With HSE06 on r2SCAN+rVV10 geometries, we obtain for a N vacancy at the 180° domain wall on (10-10) in wurtzite GaN (zigzag IDB*, defect charge +1 e, 1 defect/99 Å² of domain wall, wall constrained to stay flat while moving) (remark: not checked against measurements; uncorrected for its images' field, which can attract the wall) a barrier for the wall to step through the defect (easier direction) of 2.950 eV, a barrier for the wall to step through the defect (harder direction) of 3.175 eV, a highest overall climb for the wall to pass the defect (easier direction) of 3.671 eV and a highest overall climb for the wall to pass the defect (harder direction) of 3.686 eV.
With r2SCAN on r2SCAN+rVV10 geometries, we obtain for Y_Ga substitutional defect at the 180° DW on (21-30) in wz-GaN (kinked IDB*, kink spacing 2½ cells, migrating by kink motion, charge state 0, one defect per 87 Å² of wall) (remark: not checked against measurements) a barrier for the wall to step through the defect (easier direction) of 0.846 eV, a barrier for the wall to step through the defect (harder direction) of 0.860 eV, a highest overall climb for the wall to pass the defect (easier direction) of 1.284 eV, a highest overall climb for the wall to pass the defect (harder direction) of 1.366 eV and a barrier for the same area of wall without the defect of 1.135 eV.
Calculations on Ga in place of Zr at the 180° domain wall on (010) in polar orthorhombic (Pca21) ZrO2 (with the tetragonal pattern reversed and the polar layers in register, which is locally Pbca, charge -1, defect at (0, 0, 0) of the non-polar parent's cell, one defect per 54 Å² of wall, wall moving with oxygen crossing the cation plane) with LDA on r2SCAN+rVV10 geometries (remark: not checked against measurements; uncorrected for its images' field, which can attract the wall) yield a barrier for the wall to step through the defect (easier direction) of 0.619 eV, a barrier for the wall to step through the defect (harder direction) of 0.746 eV, a highest overall climb for the wall to pass the defect (easier direction) of 0.819 eV and a highest overall climb for the wall to pass the defect (harder direction) of 0.820 eV.
Calculations on Hf in place of Zr at the head-to-tail 90° domain wall on (011) in polar orthorhombic (Pca21) Hf0.5Zr0.5O2 (a twin that exchanges b and c, by the operation (a,c,b), cations ordered in planes that alternate along a, charge 0, defect at (0.5, 0.5, 0) of the non-polar parent's cell, one defect per 75 Å² of wall, wall moving with oxygen staying in its cation tetrahedron) with r2SCAN on r2SCAN+rVV10 geometries (remark: not checked against measurements) yield a barrier for the wall to step through the defect (easier direction) of 0.034 eV, a barrier for the wall to step through the defect (harder direction) of 0.076 eV, a highest overall climb for the wall to pass the defect (easier direction) of 0.087 eV, a highest overall climb for the wall to pass the defect (harder direction) of 0.087 eV and a barrier for the same area of wall without the defect of 0.054 eV.
With HSE06 on r2SCAN+rVV10 geometries, we obtain for La-for-Hf substitution at the (010)-plane 180° ferroelectric domain wall in o-phase (Pca2_1) Hf0.5Zr0.5O2 (Pbca-like wall with tetragonal mode reversed and polar layers in registry, layered cation order along c, q = -1, defect at (0, 0, 0) in the nonpolar parent cell, one defect per 53 Å² of wall, wall motion with O passing through the cation plane) (remark: not checked against measurements; uncorrected for its images' field, which can attract the wall) a barrier for the wall to step through the defect (easier direction) of 0.891 eV, a barrier for the wall to step through the defect (harder direction) of 0.963 eV, a highest overall climb for the wall to pass the defect (easier direction) of 0.946 eV and a highest overall climb for the wall to pass the defect (harder direction) of 1.030 eV.
Calculations on N-for-O substitution at the (110)-plane 180° ferroelectric domain wall in o-phase (Pca2_1) HfO2 (with the tetragonal pattern reversed and the polar layers in register, charge -1, defect at (0.25, 0.75, 0.25) of the non-polar parent's cell, 3-fold O site, one defect per 73 Å² of wall, wall moving with oxygen crossing the cation plane) with PBEsol on r2SCAN+rVV10 geometries (remark: not checked against measurements; depends on the cell's width; uncorrected for its images' field, which can attract the wall) yield a barrier for the wall to step through the defect (easier direction) of 0.239 eV, a barrier for the wall to step through the defect (harder direction) of 0.321 eV, a highest overall climb for the wall to pass the defect (easier direction) of 0.337 eV and a highest overall climb for the wall to pass the defect (harder direction) of 0.338 eV.
With r2SCAN on r2SCAN+rVV10 geometries, we obtain for a N vacancy at the 180° domain wall on (10-10) in wurtzite AlN (zigzag IDB*, defect charge +3 e, 1 defect/185 Å² of domain wall, wall constrained to stay flat while moving) (remark: not checked against measurements; the path didn't fully converge; uncorrected for its images' field, which can attract the wall) a barrier for the wall to step through the defect (easier direction) of 4.213 eV, a barrier for the wall to step through the defect (harder direction) of 5.228 eV, a highest overall climb for the wall to pass the defect (easier direction) of 6.526 eV and a highest overall climb for the wall to pass the defect (harder direction) of 6.526 eV.
With HSE06 on r2SCAN+rVV10 geometries, we obtain for Nb on the Ti site at the 180° ferroelectric domain wall on the (100) plane in tetragonal PbTiO3 (a and b constrained to SrTiO3 substrate values, total defect charge q = +1, defect at x, y, z = (0.5, 0.5, 0.5) in the non-polar parent phase cell, one per 145 Å² of wall area, no bowing or kinks during wall motion) (remark: not checked against measurements; uncorrected for its images' field, which can attract the wall; may not be converged with the cell's length) a barrier for the wall to step through the defect (easier direction) of 0.902 eV, a barrier for the wall to step through the defect (harder direction) of 0.902 eV, a highest overall climb for the wall to pass the defect (easier direction) of 0.972 eV and a highest overall climb for the wall to pass the defect (harder direction) of 0.972 eV.
With LDA on r2SCAN+rVV10 geometries, we obtain for a proton bound to O at the 180° domain wall on (100) in polar orthorhombic (Pca21) Hf0.5Zr0.5O2 (with the tetragonal pattern kept and the polar layers in register, cations ordered in planes that alternate along c, charge +1, defect at (0.25, 0.25, 0.25) of the non-polar parent's cell, 4-fold O site, one defect per 51 Å² of wall, wall moving with oxygen staying in its cation tetrahedron) (remark: not checked against measurements; the proton changes its anion as the wall passes; the fixed cell favours places midway through a step; depends on the cell's width; a lower path may be missing; a well on the path isn't counted; uncorrected for its images' field, which can attract the wall; the defect changes its form as the wall passes) a barrier for the wall to step through the defect (easier direction) of 0.311 eV and a barrier for the wall to step through the defect (harder direction) of 0.319 eV.
With r2SCAN+rVV10, we obtain for Y in place of Zr at the 180° domain wall on (010) in polar orthorhombic (Pca21) ZrO2 (with the tetragonal pattern reversed and the polar layers in register, which is locally Pbca, charge -1, defect at (0, 0, 0) of the non-polar parent's cell, one defect per 54 Å² of wall, wall moving with oxygen crossing the cation plane) (remark: not checked against measurements; uncorrected for its images' field, which can attract the wall) a barrier for the wall to step through the defect (easier direction) of 0.719 eV, a barrier for the wall to step through the defect (harder direction) of 0.752 eV, a highest overall climb for the wall to pass the defect (easier direction) of 0.719 eV and a highest overall climb for the wall to pass the defect (harder direction) of 0.752 eV.
With HSE06 on r2SCAN+rVV10 geometries, we obtain for La-for-Hf substitution at the (010)-plane 180° ferroelectric domain wall in o-phase (Pca2_1) HfO2 (with the tetragonal pattern kept and the polar layers in register, at -1% biaxial strain across the polar axis, charge -1, defect at (0, 0, 0) of the non-polar parent's cell, one defect per 53 Å² of wall, wall moving with oxygen staying in its cation tetrahedron) (remark: not checked against measurements; the wall slides freely from some places; no true barrier, as the top lies below an end in this method; uncorrected for its images' field, which can attract the wall) a barrier for the wall to step through the defect (easier direction) of -0.005 eV and a barrier for the wall to step through the defect (harder direction) of 0.481 eV.
With r2SCAN on r2SCAN+rVV10 geometries, we obtain for Si-for-Hf substitution at the (010)-plane 180° ferroelectric domain wall in o-phase (Pca2_1) Hf0.5Zr0.5O2 (with the tetragonal pattern kept and the polar layers in register, cations ordered in planes that alternate along c, at -2% biaxial strain across the polar axis, charge 0, defect at (0, 0, 0) of the non-polar parent's cell, one defect per 53 Å² of wall, wall moving with oxygen staying in its cation tetrahedron) (remark: not checked against measurements; the wall slides freely from some places; corrected for a drift in the clean cell's energy) a barrier for the wall to step through the defect (easier direction) of 0.088 eV, a barrier for the wall to step through the defect (harder direction) of 0.550 eV, a highest overall climb for the wall to pass the defect (easier direction) of 0.923 eV and a highest overall climb for the wall to pass the defect (harder direction) of 0.924 eV.
With r2SCAN on r2SCAN+rVV10 geometries, we obtain for Al-for-Zr substitution at the (010)-plane 180° ferroelectric domain wall in o-phase (Pca2_1) ZrO2 (tetragonal order parameter of opposite sign on the two sides, polar layers in registry, local Pbca stacking, charge q = -1, defect at (0, 0, 0) referred to the nonpolar parent cell, 54 Å² of wall per defect, wall moves by O shifting across the cation plane) (remark: not checked against measurements; uncorrected for its images' field, which can attract the wall) a barrier for the wall to step through the defect (easier direction) of 0.521 eV, a barrier for the wall to step through the defect (harder direction) of 0.776 eV, a highest overall climb for the wall to pass the defect (easier direction) of 0.932 eV and a highest overall climb for the wall to pass the defect (harder direction) of 0.949 eV.
With r2SCAN on r2SCAN+rVV10 geometries, we obtain for N-bonded Hi⁺ at the (10-10) 180° domain wall in w-GaN (zigzag IDB*, defect charge +1 e, 1 defect/99 Å² of domain wall, wall constrained to stay flat while moving) (remark: not checked against measurements; uncorrected for its images' field, which can attract the wall) a barrier for the wall to step through the defect (easier direction) of 2.711 eV, a barrier for the wall to step through the defect (harder direction) of 3.393 eV, a highest overall climb for the wall to pass the defect (easier direction) of 4.028 eV and a highest overall climb for the wall to pass the defect (harder direction) of 4.121 eV.
Calculations on the Sn_Nb defect at the (11-20) 180° domain wall in R3c LiNbO3 (Y-type wall, q = -1, defect at (0.5, 0.5, 0.5) in the rhombohedral cell of the paraelectric parent, 82 Å² of wall per defect) with r2SCAN+rVV10 (remark: not checked against measurements; uncorrected for its images' field, which can attract the wall) yield a barrier for the wall to step through the defect (easier direction) of 0.139 eV, a barrier for the wall to step through the defect (harder direction) of 0.140 eV, a highest overall climb for the wall to pass the defect (easier direction) of 0.377 eV and a highest overall climb for the wall to pass the defect (harder direction) of 0.378 eV.
With r2SCAN on r2SCAN+rVV10 geometries, we obtain for Si in place of Al at the 180° domain wall on (10-10) in wurtzite AlN (the zigzag inversion boundary IDB*, charge +1, one defect per 93 Å² of wall, wall moving held flat) (remark: not checked against measurements; uncorrected for its images' field, which can attract the wall) a barrier for the wall to step through the defect (easier direction) of 3.601 eV, a barrier for the wall to step through the defect (harder direction) of 3.733 eV, a highest overall climb for the wall to pass the defect (easier direction) of 3.640 eV and a highest overall climb for the wall to pass the defect (harder direction) of 3.733 eV.
Calculations on C_N substitutional defect at the 180° DW on (11-20) in wz-AlN (armchair inversion domain boundary, defect charge state -1, one defect per 107 Å² of wall area, wall kept planar as it moves) with r2SCAN+rVV10 (remark: not checked against measurements; uncorrected for its images' field, which can attract the wall) yield a barrier for the wall to step through the defect (easier direction) of 1.884 eV, a barrier for the wall to step through the defect (harder direction) of 1.884 eV, a highest overall climb for the wall to pass the defect (easier direction) of 2.091 eV and a highest overall climb for the wall to pass the defect (harder direction) of 2.091 eV.
With PBEsol on r2SCAN+rVV10 geometries, we obtain for Hf_Ga substitutional defect at the 180° DW on (10-10) in wz-GaN (zigzag IDB*, defect charge +1 e, 1 defect/99 Å² of domain wall, wall constrained to stay flat while moving) (remark: not checked against measurements; uncorrected for its images' field, which can attract the wall) a barrier for the wall to step through the defect (easier direction) of 2.876 eV, a barrier for the wall to step through the defect (harder direction) of 2.905 eV, a highest overall climb for the wall to pass the defect (easier direction) of 3.387 eV and a highest overall climb for the wall to pass the defect (harder direction) of 3.424 eV.
With HSE06 on r2SCAN+rVV10 geometries, we obtain for a vacancy of Zn at the 180° domain wall on (21-30) in wurtzite ZnO (an IDB* with a kink every 2½ cells, whose step moves those kinks, charge -2, one defect per 89 Å² of wall) (remark: not checked against measurements; uncorrected for its images' field, which can attract the wall) a barrier for the wall to step through the defect (easier direction) of 0.177 eV, a barrier for the wall to step through the defect (harder direction) of 0.181 eV, a highest overall climb for the wall to pass the defect (easier direction) of 0.814 eV and a highest overall climb for the wall to pass the defect (harder direction) of 0.967 eV.
Calculations on Sr in place of Hf at the 180° domain wall on (010) in polar orthorhombic (Pca21) Hf0.5Zr0.5O2 (with the tetragonal pattern reversed and the polar layers in register, which is locally Pbca, cations ordered in planes that alternate along c, charge -2, defect at (0, 0, 0) of the non-polar parent's cell, one defect per 53 Å² of wall, wall moving with oxygen crossing the cation plane) with PBEsol on r2SCAN+rVV10 geometries (remark: not checked against measurements; uncorrected for its images' field, which can attract the wall) yield a barrier for the wall to step through the defect (easier direction) of 0.752 eV, a barrier for the wall to step through the defect (harder direction) of 0.836 eV, a highest overall climb for the wall to pass the defect (easier direction) of 0.855 eV and a highest overall climb for the wall to pass the defect (harder direction) of 0.952 eV.
With r2SCAN on r2SCAN+rVV10 geometries, we obtain for La in place of Zr at the 180° domain wall on (100) in polar orthorhombic (Pca21) ZrO2 (with the tetragonal pattern reversed and the polar layers in register, charge -1, defect at (0, 0, 0) of the non-polar parent's cell, one defect per 51 Å² of wall, wall moving with oxygen crossing the cation plane) (remark: not checked against measurements; uncorrected for its images' field, which can attract the wall) a barrier for the wall to step through the defect (easier direction) of 0.021 eV, a barrier for the wall to step through the defect (harder direction) of 0.276 eV, a highest overall climb for the wall to pass the defect (easier direction) of 0.438 eV and a highest overall climb for the wall to pass the defect (harder direction) of 0.500 eV.
With r2SCAN on r2SCAN+rVV10 geometries, we obtain for V in place of Nb at the 180° domain wall on (11-20) in R3c LiNbO3 (the Y wall, charge 0, defect at (0, 0, 0) of the non-polar parent's rhombohedral cell, one defect per 82 Å² of wall) (remark: not checked against measurements) a barrier for the wall to step through the defect (easier direction) of 0.340 eV, a barrier for the wall to step through the defect (harder direction) of 0.341 eV, a highest overall climb for the wall to pass the defect (easier direction) of 0.464 eV, a highest overall climb for the wall to pass the defect (harder direction) of 0.465 eV and a barrier for the same area of wall without the defect of 0.214 eV.
Calculations on O in place of N at the 180° domain wall on (21-30) in wurtzite AlN (an IDB* with a kink every 2½ cells, whose step moves those kinks, charge +1, one defect per 82 Å² of wall) with LDA on r2SCAN+rVV10 geometries (remark: not checked against measurements; uncorrected for its images' field, which can attract the wall) yield a barrier for the wall to step through the defect (easier direction) of 0.813 eV, a barrier for the wall to step through the defect (harder direction) of 0.815 eV, a highest overall climb for the wall to pass the defect (easier direction) of 1.115 eV and a highest overall climb for the wall to pass the defect (harder direction) of 1.175 eV.
With r2SCAN+rVV10, we obtain for wurtzite AlN with Mg on an Al site and O on an N site, paired, at the 180° domain wall on (10-10) (zigzag IDB* wall, defect with q = 0 at (0.333, 0.667, 0) + (0.333, 0.667, -0.5) (non-polar parent cell, fractional), A_wall = 93 Å² per defect, flat-wall switching path) (remark: not checked against measurements) a barrier for the wall to step through the defect (easier direction) of 3.049 eV, a barrier for the wall to step through the defect (harder direction) of 3.208 eV, a highest overall climb for the wall to pass the defect (easier direction) of 3.284 eV, a highest overall climb for the wall to pass the defect (harder direction) of 3.715 eV and a barrier for the same area of wall without the defect of 3.109 eV.